Calculated properties

Ga₂Ni₁₂WTa (I4/mmm)
functional: OFR2
remark: doubtful: it includes the strain energy of another functional's geometry
energy of mixing from WNi6Ga and TaNi6Ga in the P4/mmm structure: -3.239 meV/atom